Simulation summary

crystal, space group, system, functional, electronic DOS in a window of about ±0.2 eV centered on the Fermi energy [states/eV per atom]
Lu4SnSiS2, "I-4m2, #119", -, LDA, 0.235
WCo2, C2/m, at 3 GPa, GGA-PBEsol, 1.087